1. hexagonal NaLiO2 (space group P-6m2): MACE-MPA-0 (machine-learned potential) (remark: doubtful: the cell and its end members may not have kept one structure) mixing energy relative to LiO and NaO in the P-6m2 structure 165.5 meV per atom